DFT results

1. Pt(CH3)3Cp adsorbed on Si-terminated PtSi(011) (axes b < a < c) precovered with 3.8 CH3 per nm², 1.58 nm² cell: rev-vdW-DF2 d(Pt_ads–Si_surf), shortest 2.42 Å, d(C_ads–Si_surf), shortest 1.95 Å, longest Pt–C bond in the adsorbed species 2.48 Å, largest C-C bond length inside the adsorbate 1.50 Å